Computed values

formula; symmetry; case; theory; remark; result
surface reaction Al(C2H5)3Cl* + Rh(CO)2* ⟶ Al(C2H5)2Cl* + Rh(C2H5)(CO)2* on the Al/Rh-terminated RhAl(110) slab; -; -; optB88-vdW//rev-vdW-DF2; this method puts whole depositions too far uphill; reaction energy with each species adsorbed separately -0.49 eV
Cl atom loss from gaseous MoO2Cl2 to form MoO2Cl; -; -; CCSD(T)//ωB97X-D3(BJ); "not checked against measurements; some of this molecule's thresholds have a large triples correction"; bond dissociation energy at 0 K 4.19 eV
zincblende Si0.5Ge0.5; -; hydrogen–vacancy defect pair (H(i)–V(Si)), an ordered alloy, charge -1, spin 1, about C3v symmetry, nucleus: Si with 4 Ge at 2.40 to 2.43 Å, 2.43 Å from the atom with the most spin, mean of 6 alike; DD-PBE0 on HSE06 geometries; -; net spin within the atom's Voronoi cell 0.057 electrons
gas-phase dissociative electron attachment e⁻ + NiF(dmap) → NiF⁻ + dmap; -; dmap: 1-dimethylamino-2-propoxo; r2SCAN-D4//ωB97X-D3(BJ); "not checked against measurements; a ground state's spin is unsure"; thermochemical onset at 0 K 3.04 eV
gas-phase reaction Mo(NEt2)4 → MoH(NEt2)3 + EtN=CHMe; -; -; r2SCAN-D4//PBE0-D3(BJ); "not checked against measurements; a ground state's spin is unsure"; 298 K reaction enthalpy 137.9 kJ mol⁻¹
Mo(110)-(2×1)-O (θ = 1/2, 3-fold hollow sites); -; "Si atom (bonded to 3 H and N; Si-N 1.73 Å; one of 2 alike) of intact adsorbed trisilylamine, coverage 0.89 × 10¹⁴ cm⁻²"; r2SCAN on r2SCAN+rVV10 geometries; at best metastable, as a reacted form is lower; "ground-state QTAIM charge of Si 2.72 e; Bader charge of Si with the core hole (hole charge included) 1.85 e; ΔN_Bader of the adsorbate (core-hole state minus ground state, overestimates charge transfer) 0.54; full span of initial-state Si 2p3/2 XPS shifts within the set of like atoms (highest − lowest) 0.12 eV"
Al(C2H5)2Cp adsorbed on Al-terminated γ-TiAl(110); -; -; RPBE//rev-vdW-DF2; "the same calculation in rev-vdW-DF2 missed its lab check; some starts fell apart, so it may be short-lived"; "formation energy (against Al(C2H5)2Cp(g)) 0.27 eV; energy of formation from Al(s), CH4(g) and H2(g) 10.01 eV"
diamond cubic Si; Fd-3m; As on Si's site next to a vacancy of Si, charge 0, spin 1/2, about Cs symmetry, nucleus: Si with 4 Si at 2.36 Å, 5.91 Å from the atom with the most spin; PBEsol on HSE06 geometries; -; net spin within the atom's Voronoi cell 0.016 electrons